Compound; Symmetry; Case; Theory; Lattice thermal conductivity along the a axis within a single 100 nm grain [W/m-K]; κL ∥ b (within one 100 nm grain) [W/m-K]; c-axis κph within one 100 nm crystallite [W/m-K]
tetragonal Be2TeSe; P-4m2; at 600 K; r2SCAN meta-GGA; 13; 13; 9.8